Calculated properties

According to MACE-MPA-0 (machine-learned potential), Zn₃CuBa (Pm3̄m) (in the unit cell of BaPtZn₃) has an isotropic shear modulus μ (Hill approximation) of 18.16 GPa, a Hill Young's modulus EH of 45.63 GPa, a C11 of 78.19 GPa, a C12 of 7.73 GPa, a C44 of 11.26 GPa and a polycrystalline Poisson's ratio ν (Hill average) of 0.256.